{"compound": "SnTaO3", "space_group": "C2", "system": "interstitial S", "method": "the study of a defect (r²SCAN, against HSE06's band edges)", "ΔHf of the defect at EF = E_VBM + Eg/2 in its most favorable growth limit [eV]": 0.07, "energy to form the interstitial from its elemental reservoir at a mid-gap Fermi level [eV]": -0.91}
{"compound": "Ca₆Si₂O", "space_group": "P2₁/c", "system": "Liᵢ defect", "method": "the study of a defect (r²SCAN, against HSE06's band edges)", "ΔHf of the defect at EF = E_VBM + Eg/2 in its most favorable growth limit [eV]": 1.24, "energy to form the interstitial from its elemental reservoir at a mid-gap Fermi level [eV]": 1.21}
{"compound": "ZnAlPSe", "space_group": "R3m", "system": "As on Se's site", "method": "the study of a defect (r²SCAN, against HSE06's band edges, with one trapped carrier's self-interaction removed)", "ΔHf of the defect at EF = E_VBM + Eg/2 in its most favorable growth limit [eV]": 0.20}
{"compound": "β-trimagnesium diarsenide", "space_group": "P3̄m1", "system": "Na_Mg defect", "method": "the study of a defect (r²SCAN, against HSE06's band edges)", "ΔHf of the defect at EF = E_VBM + Eg/2 in its most favorable growth limit [eV]": -0.37}
{"compound": "α-trigermanium tetranitride", "system": "Mn_Ge defect", "method": "the study of a defect (r²SCAN, against HSE06's band edges)", "ΔHf of the defect at EF = E_VBM + Eg/2 in its most favorable growth limit [eV]": 1.80}
{"compound": "HgGa₄P₄Se", "space_group": "R3m", "system": "Cr_Ga defect", "method": "the study of a defect (r²SCAN, against HSE06's band edges)", "ΔHf of the defect at EF = E_VBM + Eg/2 in its most favorable growth limit [eV]": 1.48}
{"compound": "Ag₃InGa₂Se₆", "space_group": "I4̄", "system": "vanadium-for-silver substitution", "method": "the study of a defect (r²SCAN+rVV10, against HSE06's band edges)", "ΔHf of the defect at EF = E_VBM + Eg/2 in its most favorable growth limit [eV]": 1.17}
{"compound": "Ba₃La₄O₉", "space_group": "R3", "system": "Mgᵢ defect", "method": "the study of a defect (r²SCAN, against HSE06's band edges)", "ΔHf of the defect at EF = E_VBM + Eg/2 in its most favorable growth limit [eV]": -0.97, "energy to form the interstitial from its elemental reservoir at a mid-gap Fermi level [eV]": -1.46}
{"compound": "BaNd₂S₄", "space_group": "I4̄2d", "system": "P_S defect", "method": "the study of a defect (r²SCAN+rVV10, against HSE06's band edges)", "ΔHf of the defect at EF = E_VBM + Eg/2 in its most favorable growth limit [eV]": 1.21}
{"compound": "Sb₄Se₃S₃", "space_group": "Pmc2₁", "system": "Sn_Sb defect", "method": "the study of a defect (r²SCAN+rVV10, against HSE06's band edges)", "ΔHf of the defect at EF = E_VBM + Eg/2 in its most favorable growth limit [eV]": 0.42}
{"compound": "Zn₂Sn₂SbP₃", "space_group": "C2", "system": "Cᵢ defect", "method": "the study of a defect (r²SCAN+rVV10, against HSE06's band edges)", "ΔHf of the defect at EF = E_VBM + Eg/2 in its most favorable growth limit [eV]": 4.04, "energy to form the interstitial from its elemental reservoir at a mid-gap Fermi level [eV]": 4.04}
{"compound": "zircon scandium orthovanadate", "system": "Zr_V defect", "method": "the study of a defect (r²SCAN, against HSE06's band edges)", "ΔHf of the defect at EF = E_VBM + Eg/2 in its most favorable growth limit [eV]": 3.00}
{"compound": "Be₂Sn₂AsP₃", "space_group": "C2", "system": "C_P defect", "method": "the study of a defect (r²SCAN, against HSE06's band edges)", "ΔHf of the defect at EF = E_VBM + Eg/2 in its most favorable growth limit [eV]": 2.11, "defect formation energy at mid-gap on the lowest-energy site under the most favorable growth conditions [eV]": 2.11}
{"compound": "As16S17", "space_group": "P1", "system": "V on As's site", "method": "the study of a defect (r²SCAN+rVV10, against HSE06's band edges)", "ΔHf of the defect at EF = E_VBM + Eg/2 in its most favorable growth limit [eV]": 1.43}
{"compound": "Ag₂HgGeTe₃S", "space_group": "Cm", "system": "Ti_Ag defect", "method": "the study of a defect (r²SCAN+rVV10, against HSE06's band edges)", "ΔHf of the defect at EF = E_VBM + Eg/2 in its most favorable growth limit [eV]": 2.44}
{"compound": "Al₄SnO₇", "space_group": "Pmn2₁", "system": "Znᵢ defect", "method": "the study of a defect (r²SCAN, against HSE06's band edges)", "ΔHf of the defect at EF = E_VBM + Eg/2 in its most favorable growth limit [eV]": 1.49, "energy to form the interstitial from its elemental reservoir at a mid-gap Fermi level [eV]": 0.56}